Calculated properties

crystal; system; theory; remark; reaction energy per molecule for raising the grafting density from 0 to 0.7 nm⁻² [eV]; reaction energy per molecule for raising the grafting density from 0.7 to 1.3 nm⁻² [eV]; reaction energy per molecule for raising the grafting density from 1.3 to 2 nm⁻² [eV]
Cu(111) (clean surface); inhibitor layer of butyl(dimethylamino)dimethylsilane (bound by SiMe2(nBu)(NMe2) → SiC8H20N* + ½ H2), 1.48 nm² surface unit cell; RPBE//r2SCAN+rVV10; r2SCAN+rVV10 missed its lab check on layers' densities and losses; 1.89; 2.16; 1.97